DFT results

With DFT-r2SCAN, we obtain for trigonal LiSrY2(BO3)3 (space group P321) a mean atoms-in-molecules (AIM) charge on Li of 0.90 e, a mean atoms-in-molecules (AIM) charge on Sr of 1.66 e, a mean atoms-in-molecules (AIM) charge on Y of 2.30 e, a mean atoms-in-molecules (AIM) charge on B of 2.41 e and a mean atoms-in-molecules (AIM) charge on O of -1.60 e.
With DFT-r2SCAN, we obtain for rhombohedral ScMg3In (space group R3m) a mean atoms-in-molecules (AIM) charge on Sc of 0.92 e, a mean atoms-in-molecules (AIM) charge on Mg of 0.53 e and a mean atoms-in-molecules (AIM) charge on In of -2.50 e.
Calculations on CsCl-type YbRu with DFT-r2SCAN yield a mean atoms-in-molecules (AIM) charge on Yb of 1.30 e and a mean atoms-in-molecules (AIM) charge on Ru of -1.30 e.
Calculations on orthorhombic YFe6In6 (space group Immm) with DFT-r2SCAN yield a mean atoms-in-molecules (AIM) charge on Y of 1.57 e, a mean atoms-in-molecules (AIM) charge on Fe of -0.07 e and a mean atoms-in-molecules (AIM) charge on In of -0.19 e.
Calculations on tetragonal Ta2NbB2 (space group P4/mbm) with DFT-r2SCAN yield a mean atoms-in-molecules (AIM) charge on Ta of 1.07 e, a mean atoms-in-molecules (AIM) charge on Nb of 0.58 e and a mean atoms-in-molecules (AIM) charge on B of -1.36 e.
Calculations on cubic Ba2SmReO6 (space group Fm-3m) with DFT-r2SCAN yield a mean atoms-in-molecules (AIM) charge on Ba of 1.58 e, a mean atoms-in-molecules (AIM) charge on Sm of 2.11 e, a mean atoms-in-molecules (AIM) charge on Re of 2.59 e and a mean atoms-in-molecules (AIM) charge on O of -1.31 e.
With r2SCAN+rVV10, we obtain for rhombohedral CdClF (space group R-3m) a mean atoms-in-molecules (AIM) charge on Cd of 1.37 e, a mean atoms-in-molecules (AIM) charge on Cl of -0.59 e and a mean atoms-in-molecules (AIM) charge on F of -0.78 e.
With DFT-r2SCAN, we obtain for monoclinic Sr3In2Ga2 (space group C2/m) a mean atoms-in-molecules (AIM) charge on Sr of 1.33 e, a mean atoms-in-molecules (AIM) charge on In of -1.15 e and a mean atoms-in-molecules (AIM) charge on Ga of -0.85 e.
With DFT-r2SCAN, we obtain for orthorhombic Ti4BiN (space group Cmcm) a mean atoms-in-molecules (AIM) charge on Ti of 0.86 e, a mean atoms-in-molecules (AIM) charge on Bi of -1.46 e and a mean atoms-in-molecules (AIM) charge on N of -1.99 e.
Calculations on orthorhombic LaSi3 (space group Cmcm) with DFT-r2SCAN yield a mean atoms-in-molecules (AIM) charge on La of 1.39 e and a mean atoms-in-molecules (AIM) charge on Si of -0.46 e.
Calculations on trigonal RbTlRhCl6 (space group P312) with r2SCAN+rVV10 yield a mean atoms-in-molecules (AIM) charge on Rb of 0.88 e, a mean atoms-in-molecules (AIM) charge on Tl of 0.98 e, a mean atoms-in-molecules (AIM) charge on Rh of 1.08 e and a mean atoms-in-molecules (AIM) charge on Cl of -0.49 e.
Calculations on rhombohedral Zr3Ni8Zn (space group R3m) with DFT-r2SCAN yield a mean atoms-in-molecules (AIM) charge on Zr of 1.53 e, a mean atoms-in-molecules (AIM) charge on Ni of -0.58 e and a mean atoms-in-molecules (AIM) charge on Zn of 0.03 e.
Calculations on tetragonal Ir2CuInB (space group P4/mmm) with DFT-r2SCAN yield a mean atoms-in-molecules (AIM) charge on Ir of -0.59 e, a mean atoms-in-molecules (AIM) charge on Cu of 0.32 e, a mean atoms-in-molecules (AIM) charge on In of 0.95 e and a mean atoms-in-molecules (AIM) charge on B of -0.08 e.
Calculations on monoclinic Sr3PtIn3 (space group C2/m) with DFT-r2SCAN yield a mean atoms-in-molecules (AIM) charge on Sr of 1.33 e, a mean atoms-in-molecules (AIM) charge on Pt of -1.61 e and a mean atoms-in-molecules (AIM) charge on In of -0.79 e.
With DFT-r2SCAN, we obtain for tetragonal LaPt2CuAl (space group I-4m2) a mean atoms-in-molecules (AIM) charge on La of 1.67 e, a mean atoms-in-molecules (AIM) charge on Pt of -1.81 e, a mean atoms-in-molecules (AIM) charge on Cu of 0.07 e and a mean atoms-in-molecules (AIM) charge on Al of 1.87 e.
Calculations on triclinic C19H16FeOS (space group P1) with r2SCAN+rVV10 yield a mean atoms-in-molecules (AIM) charge on Fe of 0.83 e, a mean atoms-in-molecules (AIM) charge on H of 0.07 e, a mean atoms-in-molecules (AIM) charge on C of -0.05 e, a mean atoms-in-molecules (AIM) charge on O of -1.16 e and a mean atoms-in-molecules (AIM) charge on S of 0.24 e.